Ag4SiTe5 (No. 79) by r2SCAN+rVV10 → CIE 1976 lightness 66, color coordinate a* 3, CIELAB b* 1, chroma (C*_ab) 3
Mg4NiIrIn2 (No. 187) by r2SCAN (remark: metallic, and in good metals electrons carry most of the heat) → bulk-to-shear modulus ratio 2.75, speed of longitudinal sound waves 4.38 km s⁻¹, shear wave velocity 2.17 km s⁻¹, average sound speed v_avg 2.44 km s⁻¹, Debye temperature T_D 272 K, κ_min 0.68 W/(m K)
C5H11NO (Fdd2) by r2SCAN+rVV10 → formation energy per atom -0.3 eV per atom
CaY2S3 (No. 164) by r2SCAN → R at λ = 450 nm 17 %, R at λ = 550 nm 60 %, R at λ = 633 nm 72 %, R at λ = 650 nm 73 %
nickel trifluoride (NiF3) (No. 5) by r2SCAN+U → effective mass m_n* for electrons 8° away from [10−1] 1.5 m0, effective mass m_n* for electrons 3° away from [101] 3.6 m0, effective mass of electrons along the crystallographic b axis 4.4 m0
TaNbIr6 (No. 123) by r2SCAN → shear modulus 228 GPa, Young's modulus (Y) 560 GPa, Poisson coefficient 0.23, theoretical density 20 g/cc, K 346 GPa, universal anisotropic index 0.24
Na2HgSnI6 (R3) by r2SCAN+rVV10 → calculated E_g^dir (with SOC) 1.94 eV
ScTeSe (No. 63) by r2SCAN+rVV10 → Sc 3d contribution to N(E_F) in states per eV per Sc atom 0.31, Te 5s contribution to N(E_F) in states per eV per Te atom 0.023, Te 5p contribution to N(E_F) in states per eV per Te atom 0.21, Se 4p contribution to N(E_F) in states per eV per Se atom 0.027
K6H2ICl3 (No. 12) by r2SCAN+rVV10 → effective mass of electrons along the crystallographic b axis 0.71 m0, electron effective mass at 7° from the normal to the ab plane 0.73 m0, conduction-band effective mass at 7° from the a axis 1.5 m0
YScPt4Al2 (P-6m2) by r2SCAN → shear modulus 51.9 GPa, Young's modulus (Y) 139 GPa, Poisson coefficient 0.34, theoretical density 11.3 g/cc, K 147 GPa, universal anisotropic index 0.07
Ba2CuMgMn2F14 (No. 2) by r2SCAN+U shifted to the HSE06 gap → long-wavelength index of refraction 1.55, high-frequency relative permittivity 2.41, RI at 589 nm 1.57, static electronic birefringence 0.041, double refraction for 589 nm light 0.041, V_d 45
La2ThS5 (No. 62) by r2SCAN shifted to the HSE06 gap → calculated onset–gap separation (E_onset − E_gap) 0.67 eV, E_onset (direct absorption, α = 10/μm) 3.55 eV, direct absorption coefficient at 589 nm 0.00 per μm, limiting efficiency of a 0.5-micrometre-thick solar cell based on the direct absorption spectrum 6.8 %
La2Au4ZnAl3 (No. 115) by r2SCAN → R at λ = 450 nm 53 %, R at λ = 550 nm 56 %, R at λ = 633 nm 55 %, R at λ = 650 nm 58 %
BaFe2Nb2(PO4)6 (No. 146) by HSE06 → max. abs. magnetic moment per Fe atom (within atomic spheres) 4.11 μ_B
La2Pt2O7 (Fd-3m) by r2SCAN → bulk-to-shear modulus ratio 2.46, speed of longitudinal sound waves 5.78 km s⁻¹, shear wave velocity 2.97 km s⁻¹, average sound speed v_avg 3.33 km s⁻¹, Debye temperature T_D 418 K, κ_min 1.2 W/(m K)
BaNi2Bi2 (C2/m) by r2SCAN → number of electrons in occupied 5p states per Ba atom 6.0, barium 5p band centre (filled states only, Fermi level at zero) -13.95 eV, number of electrons in occupied 3d states per Ni atom 9.0, nickel 3d band centre (filled states only, Fermi level at zero) -1.53 eV, number of electrons in occupied 6s states per Bi atom 1.8, bismuth 6s band centre (filled states only, Fermi level at zero) -11.26 eV
Ta3Mo (No. 11) by r2SCAN (remark: metallic, and in good metals electrons carry most of the heat) → bulk-to-shear modulus ratio 2.91, speed of longitudinal sound waves 4.55 km s⁻¹, shear wave velocity 2.21 km s⁻¹, average sound speed v_avg 2.48 km s⁻¹, Debye temperature T_D 285 K, κ_min 0.74 W/(m K)
K2NaNpO4 (No. 10) by r2SCAN+U → volume per atom 16 Å³/atom
Nb3InC (No. 63) by r2SCAN (remark: metallic, and in good metals electrons carry most of the heat) → bulk-to-shear modulus ratio 2.90, speed of longitudinal sound waves 5.38 km s⁻¹, shear wave velocity 2.61 km s⁻¹, average sound speed v_avg 2.94 km s⁻¹, Debye temperature T_D 344 K, κ_min 0.92 W/(m K)
TlSe-type InGaSe2 (No. 140) by r2SCAN+rVV10 → EFG tensor eigenvalue V_zz for In -22.3 ×10²¹ V/m², EFG asymmetry parameter η at the In site 0.00, modulus of the indium nuclear quadrupole coupling e²Qq/h 417 MHz, maximum indium nuclear quadrupole resonance (NQR) frequency 69.5 MHz, EFG tensor eigenvalue V_zz for Ga -0.27 ×10²¹ V/m², EFG asymmetry parameter η at the Ga site 0.00
K2EuGeSe5 (No. 14) by r2SCAN+rVV10 shifted to the HSE06 gap → long-wavelength index of refraction 2.43, high-frequency relative permittivity 5.93, RI at 589 nm 2.41, static electronic birefringence 0.406, double refraction for 589 nm light 0.534, E_onset (direct absorption, α = 1/μm) 1.76 eV
Na2AgYBr6 (R3) by HSE06 → calculated E_g 4.6 eV
C6H6CuIN2O (P21/c) by r2SCAN+rVV10 → modulus of the oxygen nuclear quadrupole coupling e²Qq/h 12.7 MHz, maximum oxygen nuclear quadrupole resonance (NQR) frequency 3.56 MHz, EFG tensor eigenvalue V_zz for I 27.3 ×10²¹ V/m², EFG asymmetry parameter η at the I site 0.87, modulus of the iodine nuclear quadrupole coupling e²Qq/h 454 MHz, maximum iodine nuclear quadrupole resonance (NQR) frequency 122 MHz
Li4FeGeO6 (No. 5) by r2SCAN+U → convex hull distance ΔE_hull 12 meV atom⁻¹, theoretical density 4.11 g/cc